AgCuNa4Cl6 [Cmmm] / MACE-MPA-0 (machine-learned potential) / B_0: 23 GPa
Zn2HgS3 [Cmc21] / PBEsol / B_0: 72 GPa
GaMgPd4Y6 [I4/mmm] / r2SCAN / B_0: 74 GPa
In3Se4 [P-43m] / HSE06 / B_0: 27 GPa
ZnKRb3P2 [R3m] / PET-MAD-S 1.6 (machine-learned potential) / B_0: 17 GPa
HgCd3Se3S [Amm2] / r2SCAN / B_0: 53 GPa
K2PdTe2 [Immm] / r2SCAN / B_0: 25 GPa
Cu4Au2Pt3 [C2/m] / PET-OMat-S (machine-learned potential) / B_0: 172 GPa
Ga6Sc5YO18 [P3] / MACE-MPA-0 (machine-learned potential) / B_0: 164 GPa
Hf5ZrC2P2 [Amm2] / PET-OMAD-S (machine-learned potential) / B_0: 168 GPa
Ta8Au [I4/mmm] / PET-OMAD-S (machine-learned potential) / B_0: 190 GPa
Ti4Si5Ge3 [Cm] / r2SCAN / B_0: 128 GPa
HgBa2O2Br2 [C2/m] / MACE-MPA-0+D3(BJ) (machine-learned potential) / B_0: 34 GPa
NiPdGe2 [P21/m] / MACE-MPA-0 (machine-learned potential) / B_0: 114 GPa
Ag2Cu2Cd2SnGeSe8 [C2] / MACE-MPA-0 (machine-learned potential) / B_0: 46 GPa
BaSr3PBr5 [Imm2] / MACE-MPA-0+D3(BJ) (machine-learned potential) / B_0: 29 GPa
CdHg3Se3S [R3m] / PET-MAD-S 1.6 (machine-learned potential) / B_0: 49 GPa
Ni4Zr3Si2 [P-62m] / PBEsol / B_0: 174 GPa
SrBa3PBr5 [Imm2] / MACE-MPA-0+D3(BJ) (machine-learned potential) / B_0: 25 GPa
RhMgRbCl6 [P312] / PBEsol / B_0: 20 GPa
Sc8FeCu2 [C2/m] / MACE-MPA-0 (machine-learned potential) / B_0: 72 GPa
SnSrS2 [Pmn21] / PBEsol / B_0: 50 GPa
BaMg2Au [R3m] / PBEsol / B_0: 32 GPa
CaRbCsH4 [Cmcm] / MACE-MPA-0+D3(BJ) (machine-learned potential) / B_0: 24 GPa
Cd5Pd4 [I4/mmm] / MACE-MPA-0 (machine-learned potential) / B_0: 87 GPa
Au4C6Se5S [P1] / PET-OMAD-S (machine-learned potential) / B_0: 25 GPa
Ga4ZnLiCo6 [I4/mmm] / SevenNet-0 (machine-learned potential) / B_0: 161 GPa
ZnPd2Sc3 [P4/mmm] / PET-MAD-S 1.6 (machine-learned potential) / B_0: 89 GPa
Ti2CeO6 [P-31m] / PBEsol / B_0: 178 GPa
Sn2PbSSe2 [Fmmm] / MACE-MPA-0 (machine-learned potential) / B_0: 48 GPa
RhFe2Cr [I4/mmm] / PBEsol (remark: doubtful) / B_0: 128 GPa
In4GaPAs4 [Cm] / PBEsol / B_0: 60 GPa